VMgO3 (Cmcm) | HISS | theoretical electronic gap between occupied and empty levels 5.391 eV | largest single-site spin moment (m_max) 0.798 μB
Al6Ni5Pt (010) (Cmmm), film thickness 18.5 Å | r²SCAN | vacuum work function 4.8 eV